Task: estimate the rVV10 result for Sb substituting for S (site 1 of 4) in Hf2ZrNbS8 (space group P-3m1) (1 in 24).
Answer: ΔE_sub 3.28 eV

Task: estimate the DFT (LDA) result for a gold dopant on an iridium site in tetragonal RuIr (space group I4₁/amd) (1 out of 16) (remark: doubtful: it includes the strain energy of another functional's geometry).
Answer: ΔE_sub 1.37 eV

Task: estimate the DFT (LDA) result for an arsenic dopant on a silicon site (site 1 of 3) in trigonal ZrTi₂Pt₃Si₃ (space group P3m1) (1 out of 12) (remark: doubtful: it includes the strain energy of another functional's geometry).
Answer: ΔE_sub 1.01 eV

Q: What does DFT-r2SCAN give for a gallium dopant on a germanium site (site 8 of 9) in rhombohedral Ge₉C (space group R3m) (1 out of 36)?
A: The ΔE_sub is 0.15 eV.

Task: estimate the vdW-DF-C09 result for a fluorine dopant on an oxygen site (site 2 of 3) in kagome-staircase Ni₃V₂O₈ (1 out of 16) (remark: doubtful: it includes the strain energy of another functional's geometry).
Answer: ΔE_sub -0.07 eV

Task: estimate the DFT-HSE06 result for Ge substituting for Sb (site 3 of 4) in In3GaAl2Sb6 (space group Pmm2) (1 in 24) (remark: doubtful).
Answer: ΔE_sub 1.15 eV

Q: What does DFT-HSE06 give for a tellurium dopant on an iodine site (1-fold site) in rhombohedral AgTl₂I₃ (space group R-3) (1 out of 18)?
A: The ΔE_sub is 2.01 eV.

Task: estimate the BEEF-vdW result for a cadmium dopant on an aluminum site (next to 2 Co, 2 Ni and 4 Pt) in monoclinic CoPt₃Ni₂Al₆ (space group C2/m) (1 out of 12) (remark: not the ground state; doubtful: it includes the strain energy of another functional's geometry).
Answer: ΔE_sub 1.63 eV

Q: What does vdW-DF3-opt2 give for a tin dopant on an arsenic site (site 1 of 5) in monoclinic In₄Al₃P₂As₅ (space group Cm) (1 out of 15) (remark: doubtful: it includes the strain energy of another functional's geometry)?
A: The ΔE_sub is 1.89 eV.

Q: What does DFT-PBEsol give for a phosphorus dopant on an antimony site (5-fold site) in orthorhombic Sr₂Ir₄SnSb₃ (space group C222) (1 out of 9)?
A: The ΔE_sub is -0.75 eV.

Task: estimate the DFT-r2SCAN result for an antimony dopant on a titanium site in orthorhombic CaTi₂O₄ (space group Cmcm) (1 out of 12) (remark: doubtful: two programs disagree under PBEsol).
Answer: ΔE_sub 6.69 eV

Q: What does N12 give for a palladium dopant on an aluminum site in 3C-AlN (1 out of 27)?
A: The ΔE_sub is 6.91 eV.

Task: estimate the r2SCAN+D3(BJ)-ATM result for a tin dopant on a selenium site (site 2 of 3) in monoclinic ZrSe₃ (space group P2₁/m) (1 out of 24) (remark: doubtful: it includes the strain energy of another functional's geometry).
Answer: ΔE_sub 0.89 eV

Q: What does PET-OMat-S (machine-learned potential) give for a cadmium dopant on a tin site (site 5 of 5) in monoclinic Y₂Rh₃Sn₅ (space group P2₁) (1 out of 20)?
A: The ΔE_sub is 0.93 eV.

Q: What does PET-OMat-S (machine-learned potential) give for an aluminum dopant on an iron site in cubic V₃Fe (space group Pm-3n) (1 out of 8)?
A: The ΔE_sub is 0.11 eV.

Q: What does DFT-PBEsol give for a nickel dopant on an iron site in tetragonal FeRh₆Pt (space group P4/mmm) (1 out of 4)?
A: The ΔE_sub is 0.42 eV.

Q: What does SevenNet-0 (machine-learned potential) give for a zinc dopant on an aluminum site (next to 6 Al, 2 Cu and 4 Mo) in orthorhombic Mo₄NiCuAl₁₀ (space group Pmmm) (1 out of 20)?
A: The ΔE_sub is 0.48 eV.

Task: estimate the MACE-MPA-0 (machine-learned potential) result for a gallium dopant on a germanium site in monoclinic Sr₂GeO₄ (space group P2₁/c) (1 out of 4).
Answer: ΔE_sub 1.31 eV

Q: What does DFT-PBEsol give for a cesium dopant on a barium site (next to 8 As and 6 Pd) in orthorhombic Ba₂Pd₃As₃ (space group Immm) (1 out of 8)?
A: The ΔE_sub is 2.69 eV.

Task: estimate the SG4 result for Al substituting for Ge in CaLaPd4Ge2 (space group P-6m2) (1 in 8) (remark: doubtful: it includes the strain energy of another functional's geometry).
Answer: ΔE_sub -0.12 eV

Q: What does GAM give for a sulfur dopant on a selenium site in tetragonal ZrGaSe (space group P4/nmm) (1 out of 8)?
A: The ΔE_sub is -0.36 eV.

Task: estimate the DFT (LDA) result for a nickel dopant on a gallium site in wurtzite GaP (space group P6₃mc) (1 out of 18) (remark: doubtful: it includes the strain energy of another functional's geometry).
Answer: ΔE_sub 1.50 eV

Q: What does DFT (LDA) give for a magnesium dopant on a zinc site (10-fold site) in triclinic ZrCu₂Zn₁₀ (space group P-1) (1 out of 20) (remark: doubtful: it includes the strain energy of another functional's geometry)?
A: The ΔE_sub is 0.71 eV.

Task: estimate the r2SCAN+SOC result for a tantalum dopant on a scandium site in tetragonal ScPt₂Ag (space group I4/mmm) (1 out of 8) (remark: doubtful: it includes the strain energy of another functional's geometry).
Answer: ΔE_sub 1.38 eV